Calculated properties

Crystal & Space group & Case & Method & Remark & net magnetic moment μ [μ_B/atom] \\
\hline
MoCr (0 1 0) surface & Cmmm, No. 65 & 6.4 Å thin film & TASK & doubtful & 0.42 \\
calcium ruthenium trioxide & - & (001)-oriented slab, around 8 angstroms thick, outermost oxygen swapped out for sulfur & optPBE-vdW & - & 0.08 \\
Cr2Pt6B & - & (111)-oriented slab, thickness ≈ 14 Å, indices referred to the ordered cell, V substituted for the outermost Cr & HSE12 & - & 0.68 \\
Mn4AlSnC2 (11-20) surface & P-6m2, No. 187 & 4.4 Å thin film & HISS & not the ground state & 1.54 \\
ScFeC2 (1 0 0) surface & P4/nmm, No. 129 & 8.3 Å thin film & GGA-PBEsol & - & 0.24 \\
HfTa2Mn3 (1 1 0) surface & P4/mmm, No. 123 & 8.6 Å thin film & r2SCAN+rVV10 & - & 0.56 \\
Fe3Ni8 (1 1 0) surface & C2/m, No. 12 & 9.5 Å thin film & GGA-PBEsol & - & 1.23 \\
V2TiO5 (0 0 1) surface & Cmcm, No. 63 & 4.9 Å thin film & GGA-PBEsol & - & 0.50 \\
Fe3Co3Pt2Ni2 & P4mm & (110) surface, 7.9 Å film & HSE & - & 1.78 \\
SrCuMnTe3 (0 0 1) surface & P21/m, No. 11 & 9.0 Å thin film & r²SCAN & - & 0.69 \\
VSnS4 & P2/c, No. 13 & two-dimensional (2D) nanosheet, 2-layer stack & DFT-LDA & - & 0.16 \\
Ru3Rh3Co & R3m, No. 160 & - & r²SCAN & - & 0.37 \\
rocksalt dysprosium monoselenide (0 0 1) surface & - & 11.5 Å thin film & r²SCAN & - & 2.20 \\
UNi2In (1 1 0) surface & Fm-3m, No. 225 & 4.5 Å thin film & GGA-PBEsol & - & 0.56 \\
Hf4Ru3Ir & - & (100)-oriented slab, t_film ≈ 11 Å, surface ∥ parent {110}_cubic, outermost Ru → Fe & GGA-PBEsol & - & 0.06 \\
FeRu3Zn12 & Amm2, No. 38 & - & HSE & - & 0.25 \\